Calculated properties

Formula, Space group, Case, Method, Remark, ¹⁷O hyperfine coupling (Axx + Ayy + Azz)/3 [MHz], ¹⁷O dipolar hyperfine coupling T (A∥ = a_iso + 2T) [MHz], ∫(ρ↑ − ρ↓) dV over the atom's Voronoi cell [electrons]
monoclinic HfO2, P21/c, "Al on Hf's site next to interstitial Cu, charge -1, spin 1/2, about C1 symmetry, nucleus: O with 1 Al at 1.89 Å, 1 Cu at 1.95 Å and 2 Hf at 2.12 to 2.16 Å, 1.95 Å from the atom with the most spin", PBEsol on HSE06 geometries, this charge is never the stable one, -20.6, -10.5, 0.066